1. GdGa0.5Sc0.5O3 [Pnma], random alloy: r²SCAN mean atomic volume 11.9 A^3/atom